First-principles data

## AgTe3 (P21/c)
r²SCAN results
formation energy from the elements: 0.02 eV/atom

## cubic strontium zirconate (Pm-3m)
HSE06 results
computed E_g^dir: 5.28 eV
mass density: 5.32 g cm⁻³
energy relative to the most stable decomposition products: 47 meV per atom
measured: density 5.48 g/cm³ (cubic, theoretical density)

## Cs3CoO3(O3) (C2/m)
r2SCAN+U results
mass density: 4.12 g cm⁻³

## ZrGeSi (I41/amd)
r²SCAN results
mass density: 6.07 g cm⁻³
energy relative to the most stable decomposition products: 9 meV per atom
atomization energy per atom: 5.39 eV/atom
density of states at the Fermi energy: 0.20 per eV per atom

## GdCrTeO6 (P-31c)
a test of r2SCAN+U's magnetic order (no splitting calculated) results
average altermagnetic splitting ⟨ΔE⟩ from HSE06: 0.000 eV

## Mg2ScO2(BO3) (P2/m)
HSE06 results
computed electronic band gap: 3.36 eV

## ZnSO4 (I-4)
evGW0 results
computed electronic band gap: 8.92 eV

## La2Ir8B7 (P1)
PBE results
mass density: 13.43 g cm⁻³
energy relative to the most stable decomposition products: 47 meV per atom
atomization energy per atom: 7.05 eV/atom
density of states at the Fermi energy: 0.51 per eV per atom

## Ba3SiO5 (I4/mcm)
r²SCAN results
r2SCAN electronic dielectric constant: 3.56

## LuCu5S4 (C2/c)
HSE06 results
computed E_g^dir: 2.40 eV

## CsHgAs (P63/mmc)
r2SCAN+rVV10 results
formation energy from the elements: -0.46 eV/atom

## boron oxide-II
HSE06 results
computed E_g^dir: 10.89 eV
mass density: 3.11 g cm⁻³
measured: density 3.11 g/cm³ (B2O3-II)

## NiFe3O5F (Pna21)
r2SCAN+U results
formation energy from the elements: -1.71 eV/atom

## ScAlO3 perovskite (Pnma)
r²SCAN results
r2SCAN electronic dielectric constant: 4.11

## Na2PS3 (C2/m)
r²SCAN results
formation energy from the elements: -1.01 eV/atom

## Lu2ZnHfO6 (P21)
r2SCANh results
net spin moment: 0.00 μ_B/atom